Computed values

[GGA-PBEsol] Hf3PbC2 (space group P63/mmc): calculated band gap = 0.0 eV
[LDA] C₁₈H₁₂CuS₁₂ (space group P-1, #2): density of states within about 0.4 eV of the Fermi level = 0.127 states/eV per atom
[MACE-MPA-0 (machine-learned potential)] Ga₂Al₂B₃P₇ (space group R3m, #160): energy of formation = -0.2 eV per atom
[r²SCAN] tetragonal caesium lead bromide, under uniaxial strain of -3% in the [001] direction (remark: doubtful: the result may have an error that comes from the set-up or the analysis): mean electron mass = 0.26 electron masses
[GGA-PBEsol] Mn₃Sn₂Se₂ (space group R-3m, #166), ferromagnetic (0001) planes stacked antiferromagnetically: largest spin moment on one atom = 1.940 μB, energy relative to the ferromagnetic start = -6.26 meV per Mn atom
[HSE] FeAsO₄ (iron(III) arsenate) (space group I4₁/a, #88), P = 6 GPa: calculated band gap = 3.3 eV
[HSE] Fe4Pt3Ni (space group Pmmm): density of states within about 0.2 eV of the Fermi level = 0.300 states/eV per atom, spin polarisation near the Fermi level = -46.74 %, shear modulus (Hill average) = 60.36 GPa, Young's modulus (Hill average) = 162.7 GPa, largest spin moment on one atom = 3.575 μB, Poisson's ratio (Hill average) = 0.348
[PET-OMat-S+D3(BJ) (machine-learned potential)] La₂SnN₂Se₂ (space group I4/mmm, #139): elastic constant C44 = 39.74 GPa, Poisson's ratio (Hill average) = 0.258, longitudinal speed of sound in a polycrystal = 4.846 km/s, transverse speed of sound in a polycrystal = 2.767 km/s, elastic Debye temperature = 339.6 K
[GGA-PBEsol] TiMnRh₂ (space group P4/mmm, #123) (remark: not the ground state): volume = 14 Å³ per atom
[LDA] Ti₂Ni₃Cu₃ (space group R32, #155) (remark: doubtful: it includes the strain energy of another functional's geometry): energy of formation = -0.3 eV per atom
[GLLB-SC] Al₃GaSe₆ (space group Cm, #8), under biaxial strain of +3% in the (001) plane, other dimensions fixed: hole mass (harmonic mean over directions) = 0.675 m_e
[SevenNet-0+D3(BJ) (machine-learned potential)] C18H22N2O4 (space group P-1): energy of formation = -0.3 eV per atom